Calculated properties

Q: What does RPBE//rev-vdW-DF2 give for MeCp-precovered Rh(211) (1.7 ligands/nm²) with adsorbed OH (cell cross-section 1.78 nm^2) (remark: the same calculation in rev-vdW-DF2 missed its lab check on clean surfaces; the layer has a lower arrangement that the search missed; the clean surface's cell may differ in width)?
A: The ΔΔE_ads vs. clean surface (positive = weaker binding) is -0.07 eV.

Q: What does r2SCAN-D4//ωB97X-D3(BJ) give for the gas-phase silylation Hf(N(CH3)2)3Cp + SiH4 → Hf(N(CH3)2)3(SiH3) + CpH (remark: not checked against measurements)?
A: The Δ‡H at 298 K (singlet PES, referenced to separated reactants) is 212.3 kJ/mol.

Task: estimate the LAK on r2SCAN geometries result for an O atom (bonded to 2 In and 1 Ga; to 2 In and 2 Ga without the defect; 3.29 Å from the defect) at interstitial H (charge -1; as a hydroxyl; nearest metals Ga at 2.4 Å, In at 2.7 Å, In at 2.8 Å, Ga at 2.8 Å and In at 3.0 Å) in amorphous indium gallium oxide with an atomic In:Ga ratio of 2:1 (remark: such values missed their lab check; a learned potential made the glass; it may ionize in a larger cell; metals trap two of the electrons, and in HSE06 such forms are almost never as stable as charge +1).
Answer: ¹⁷O quadrupole coupling constant (C_Q) 5.79 MHz

Task: estimate the r2SCAN+rVV10 result for an SnS-type monolayer of PbGeS2 (Ge and S above, Pb and S below) (relaxed from a polar start) (remark: not checked against measurements; another form is lower than the polar one).
Answer: valence-band maximum (VBM) referenced to the upper vacuum level, located 0.80 of the way along Γ→X -5.478 eV and CBM at Y vs. vacuum (top surface) -3.937 eV

Task: estimate the r2SCAN+rVV10 result for the etch step (*N)2(*NH)SiF + HF(g) → (*N)(*NH)SiF2 + *NH (HF breaking the Si-N back bond (to *N), with a neighbouring group of the surface as the proton's relay) on amorphous Si3N4 with 4.3 NH2 and 4.3 NH per nm² (at the Si that starts bonded to F at 1.61, N at 1.70, N at 1.78 and N at 1.82 Å, whose 1.82 Å bond breaks, 1.16 nm² cell) (remark: its edge-sharing tetrahedra may be unusually reactive; one patch of a glass that a learned potential made; one site of one small amorphous model; the surface is metastable, as it has a lower form).
Answer: zero-point vibrational energy (ZPVE) contribution to the reaction energy from isolated reactants to product 0.14 eV

Task: estimate the HSE06 ΔSCF on r2SCAN+rVV10 geometries result for a Si atom (in C2H9N2Si; bonded to H and 2 N, and to O of the surface) of the adsorbed product of the step O-SiH(NMe2)2* + NH3 → O-SiH(NH2)(NMe2)* + HNMe2 (earlier: SiH(NMe2)3 binds at O-H and loses NMe2 as HNMe2) on low-cristobalite SiO2 (101) facet terminated by single silanols at 4.9/nm² (θ = 0.61 nm⁻²) (remark: not checked against measurements; the product may have lower forms).
Answer: Si 2p3/2 core-electron binding-energy shift relative to Si with H and 3 N neighbours in gas-phase SiH(NMe2)3 1.42 eV

Task: estimate the HSE06-D3(BJ)//r2SCAN+rVV10 result for the etch step (*Ge)(*GeH)GeF2 + H2O(g) → (*GeH)GeF2(OH) + *GeH (H2O breaking the Ge-Ge back bond; once the site has reacted with 1 HF) on H-Ge(110) surface with each top Ge atom singly terminated (supercell cross-section 1.36 nm²) (remark: r2SCAN+rVV10 missed its lab check on barriers; a higher saddle may lie on the way; the saddle covers only part of the step).
Answer: forward barrier from the adsorbed state 1.06 eV, barrier height relative to the separated reactants 0.81 eV, reverse activation energy 0.99 eV and effective barrier (largest energy rise from an earlier to a later state along the pathway) 1.06 eV

Task: estimate the r2SCAN ΔSCF on HSE06 geometries result for an N atom (bonded to 1 H at 1.02 Å and 2 Si at 1.75 to 1.89 Å; 3.5 Å from the defect's centre; 1.9 Å into the amorphous Si3N4 from the interface at the N face (000-1) of GaN) at an N vacancy (charge -1; 5.3 Å into the amorphous Si3N4 from the interface at the N face (000-1) of GaN) in a stack of Si3N4/GaN structure with polar interfaces (remark: atoms' shifts narrowly missed their lab check; one small model of the interface; includes this model's interface dipole).
Answer: N 1s core-level shift (CLS) from the mean binding energy inside the GaN in the absence of the defect -0.13 eV

Task: estimate the transition-state theory on r2SCAN+rVV10 result for a lone Ir ad-atom on Au(100) (remark: this method missed its lab check on barriers; the adatom is metastable, as it's lower once it enters or rearranges the surface; functionals disagree on its spin).
Answer: Γ_hop per path in the easiest direction at 25 °C 3.2e-12 s⁻¹, Γ_hop per path in the easiest direction at 100 °C 2.2e-07 s⁻¹, Γ_hop per path in the easiest direction at 250 °C 0.070 s⁻¹ and Γ_hop per path in the easiest direction at 400 °C 79 s⁻¹

Q: What does LAK with a full core hole on r2SCAN geometries give for an O atom (neighbours Ga at 1.83 Å (which has 4 O), Ga at 1.86 Å (4 O), In at 2.07 Å (5 O)) in amorphous indium gallium oxide with an atomic In:Ga ratio of 1:5 (non-defective cell, melt-quench realization 6, spectrum broadened by 1 eV, photon energies calibrated using the experimental ZnO peak) (remark: not checked against measurements; a learned potential made the glass)?
A: The O K-edge absorption cross section at the 1st of 3 peaks is 1.12 Mb, the O K-edge XAS peak cross-section (peak 2 of 3) is 0.63 Mb and the photoabsorption cross-section σ at the 3rd of 3 O K-edge peaks is 0.39 Mb.

Task: estimate the BEEF-vdW on rev-vdW-DF2 geometries result for an ordered monolayer of the carboxylic acid C12H24O2 (R-COOH → RCOO* + ½ H2, R = undecyl) on clean Ag(111) (packing density 4.63 molecules/nm², 1 per supercell) (remark: not checked against measurements).
Answer: average reaction energy per adsorbate (uncoated surface and gas as reference, negative = favourable) -0.68 eV and Φ_bare 4.65 eV

Task: estimate the HSE result for an O vacancy near the interface of monoclinic-phase HfO2(001) on an amorphous SiO2 layer (at a depth of 0.6 Å in amorphous SiO2 from interface 1) (remark: one site in one model; a metastable level; this method missed its lab check).
Answer: E(+2/+1) − E_v, m-HfO2 4.87 eV and E(+1/0) − E_v, m-HfO2 3.39 eV

Task: estimate the DD-RSH-CAM result for interstitial Mn in InAl7N8 (Cm) (an ordered alloy) (remark: this charge state isn't settled).
Answer: Mn–N nearest-neighbour bond length for charge +3 1.89 Å, Mn–N nearest-neighbour bond length for charge +2 1.99 Å and Mn–N nearest-neighbour bond length for charge 0 1.90 Å

Task: estimate the ωB97M-V//ωB97X-D3(BJ) result for the CpTa(CO)4 + HCl gas-phase protolysis to TaCl(CO)4 + CpH (remark: this method missed its lab check on activation energies).
Answer: Δ‡H at 298 K (singlet PES, referenced to separated reactants) 153.5 kJ/mol

Task: estimate the LAK on r2SCAN geometries result for an In atom (bonded to 5 O at 2.03 to 2.22 Å) in amorphous indium zinc oxide with an atomic In:Zn ratio of 2:1 (sample 3, generated by quenching, no defect introduced) (remark: such values missed their lab check, which had only other elements; a learned potential made the glass).
Answer: QCC C_Q for In-115 338 MHz

Task: estimate the ωB97M-V//ωB97X-D3(BJ) result for the gas-phase dissociation LaCl2(OEt)⁺ → LaCl(OEt)⁺ + Cl (remark: not checked against measurements).
Answer: dissociation energy at 0 K 1.39 eV

Q: What does PBEsol on r2SCAN+rVV10 geometries give for an unsupported 5-cation-layer HfO2 (101) slab cleaved from the tetragonal P42/nmc phase (indices for (a, b, c) = (3.6, 3.6, 5.2) Å, substitutional NH on O sites, 2 per 45 Å² on each side) (remark: not checked against measurements; the bare film is only metastable; it may have no barrier to the lower form; only metastable)?
A: The ΔE per O → NH substitution vs. the bare slab (NH3 in, H2O out, negative if favorable) is 0.895 eV.

Q: What does LAK on r2SCAN geometries give for a Zn atom (bonded to 3 O and 1 H; to 4 O without the defect; 1.90 Å from the defect) at interstitial H (charge -1; as H on metal; nearest metals Ga at 1.6 Å, Zn at 1.9 Å, Ga at 3.0 Å, Ga at 3.3 Å and Ga at 3.6 Å) in amorphous gallium zinc oxide with an atomic Ga:Zn ratio of 2:1 (remark: such values missed their lab check; a learned potential made the glass; usually not the lowest form at this charge; includes a lasting rearrangement of the glass)?
A: The ⁶⁷Zn NMR quadrupolar coupling parameter C_Q is 35.5 MHz.

Task: estimate the r2SCAN+rVV10 result for an isolated C atom on unsupported monolayer WSe2 (1H phase) with one upper-surface Se vacancy (at the TS for diffusion through the layer) (remark: bonds of the sheet break open; within the noise).
Answer: guest-only harmonic frequency, 3rd highest mode (sheet fixed, imaginary shown negative) -97 cm⁻¹

Task: estimate the r2SCAN+rVV10 result for S-substituted tetragonal HfO2 (P42/nmc) with S on 3.12% of the anion sites (σ = 0, Hf32O62S2 supercell) (remark: not checked against measurements; the tetragonal cell is distorted, and is tetragonal only on average).
Answer: bulk modulus (Voigt–Reuss–Hill average) 219 GPa and shear modulus (Voigt–Reuss–Hill average) 83 GPa

Q: What does harmonic transition-state theory on RPBE//rev-vdW-DF2 give for the elementary step TiCl4* + SiH3* → TiCl3* + SiH3Cl* on Si/Ti-terminated Ti5Si3(0001) (remark: the program warned about an electronic state; a much lower path may exist; only an estimate, as no saddle converged; further bonds break past the saddle)?
A: The base-10 logarithm of the per-site forward rate constant in s⁻¹ at 200 °C and unit coverages is -17.7, the base-10 logarithm of the per-site forward rate constant in s⁻¹ at 300 °C and unit coverages is -12.2, the base-10 logarithm of the per-site forward rate constant in s⁻¹ at 400 °C and unit coverages is -8.3 and the log10 of the reverse rate coefficient in s⁻¹ per surface site at 300 °C, for unit coverages of the reacting species is -18.0.

Q: What does PBEsol on r2SCAN geometries give for Sc on Al's site in Ni2Al3 (P-3m1) (the lowest of the inequivalent sites) (remark: not checked against measurements)?
A: The defect formation energy of dissolved Sc, chemical potentials fixed by bulk Sc and bulk Al is 0.69 eV.

Q: What does binary-encounter-Bethe (BEB) theory on Hartree-Fock orbitals with an ωB97M-V threshold give for gaseous Si(allyl)F3 (name: (allyl)trifluorosilane) (remark: this method missed its lab check)?
A: The peak value of the total electron ionisation cross-section Q_ion is 11.4 Å².

Task: estimate the r2SCAN+rVV10 result for BaTiO3 perovskite (2 Gd_Ba + 1 Ba vacancy per 8 f.u.) (zero-stress geometry in P4mm, lowest-energy atomic arrangement found, axes chosen so that a_pc ≤ b_pc ≤ c_pc) (remark: this method missed its lab check; functionals give different forms of the perovskite cell; the cell is polar, so this may be a frozen ferroelectric's response).
Answer: soft-mode wavenumber along a 186 cm⁻¹, soft TO mode frequency for E ∥ b 186 cm⁻¹, soft-mode frequency along the c axis 177 cm⁻¹, relative contribution of the soft mode to the lattice dielectric constant along a 0.38, soft-mode share of the b-axis lattice permittivity 0.38 and relative contribution of the soft mode to the lattice dielectric constant along c 0.26

Task: estimate the ωB97M-V//ωB97X-D3(BJ) result for the gas-phase dissociation ScCl3(NMe3) → ScCl3 + NMe3 (remark: not checked against measurements).
Answer: bond dissociation energy at 0 K 1.84 eV

Q: What does r²SCAN give for F on O's site in amorphous Ga-Zn oxide (Ga:Zn = 1:2) (at an O site originally bonded to Ga at 1.85 Å, Zn at 1.97 Å, Zn at 2.02 Å, Zn at 2.12 Å) (remark: a learned potential made the glass; not checked against measurements; one site in one model)?
A: The Fermi level, counted upwards from the conduction band minimum, at which the ion takes two electrons and parts into a neutral O vacancy and a distant ion (charge +1) is 0.50 eV.

Task: estimate the GGA-PBEsol result for calcium and silicon co-doped GaN, hexagonal BN-like polymorph with planarity enforced, 8.33% and 8.33% of cation sites respectively (lattice-matched in plane to wurtzite (0001), biaxially strained by +2%, one SQS supercell (Ga40Ca4Si4N48)) (remark: not checked against measurements).
Answer: cell length a 3.270 Å and c 4.807 Å

Q: What does r2SCAN+rVV10 give for the etch step *Ga + *NH2 + HF(g) + HF(g) → *Ga-F + HF(g) + NH3(g) (HF turning NH2 into NH3, with a second HF as the proton's relay) on GaN(0001), with NH2 on three in four of the top Ga atoms and NH3 on the rest (1.05 nm² cell) (remark: the polar slab has an unscreened field; the saddle covers only a later part of the step)?
A: The ΔZPE‡ (relative to the start of the reaction path) is 0.04 eV and the ZPVE correction to the saddle-point energy relative to isolated reactants is 0.28 eV.

Task: estimate the r2SCAN ΔSCF on HSE06 geometries result for a Ga atom (bonded to 3 N at 1.98 to 2.00 Å; 0.0 Å from the defect's centre; 0.8 Å into the GaN from the interface at the Ga face (0001) of GaN) at a Ga dangling bond (backed by three N) (charge 0; spin moment 1 μB; 0.8 Å into the GaN from the interface at the Ga face (0001) of GaN) in a stack of GaN(0001) with an overlayer of Al2SiO5 (remark: atoms' shifts narrowly missed their lab check; one small model of the interface; the mean of any spin-split line).
Answer: Ga 2p core-level shift (CLS) from the mean binding energy inside the GaN in the absence of the defect -0.21 eV

Task: estimate the rev-vdW-DF2 result for the splitting of surface-bound SiHCl3 into surface-bound SiCl3 and one hydrogen adatom on the Si termination of C54-TiSi2(111) precovered with CH3CH(CH3)O at an areal density of 4.4 nm⁻² (cell cross-section 1.36 nm^2) (remark: the layer has a lower arrangement that the search missed; the barrier may be too high, as the path starts above the reactants' lowest state; the surface itself rearranges; counts from the reactant's rearranged layer; the top may be too high, as its layer is in a higher form than the reactant's; the search may have missed a lower arrangement of the layer; the barrier may be too low, as DFT didn't follow the whole path).
Answer: stretched Si-H bond length in the TS geometry (bond breaking) 1.88 Å, imaginary frequency of the transition state (magnitude, rigid slab) 858 cm⁻¹, net atomic Bader charges summed over the adsorbate in the transition state -0.44 e and E_ZPE(TS) − E_ZPE(IS) -0.12 eV

Q: What does HSE give for a Co-on-Y substitution (CoY) in cubic Y2O3 (#206) (charge +2, spin 3, on the Y site with 6 O at a mean 2.28 Å, about C1 symmetry, nucleus: O with 3 Y at 2.25 to 2.35 Å, 2.85 Å from the atom with the most spin) (remark: a lower, rearranged state exists)?
A: The Fermi contact hyperfine coupling a_iso of ¹⁷O is -6.63 MHz, the ¹⁷O anisotropic HFCC A_aniso (A∥ = A_iso + 2A_aniso) is -20.5 MHz, the ¹⁷O quadrupole coupling constant is -14.6 MHz, the asymmetry parameter η is 0.06, the site spin magnetisation (Voronoi-cell integration) is 0.816 electrons and the s-projected spin magnetization within the atom's PAW sphere is 0.011 electrons.

Task: estimate the HSE result for a defect pair of a B-on-Mg substitution and a Ga-on-Mg substitution (BMg–GaMg) in B1 MgO (Q = +1, S = 1/2, point group ~Cs) (remark: this charge is never the stable one).
Answer: N↑ − N↓ summed over all B atoms 0.66 electrons, N↑ − N↓ summed over all Ga atoms 0.00 electrons, N↑ − N↓ summed over all Mg atoms 0.05 electrons and N↑ − N↓ summed over all O atoms 0.29 electrons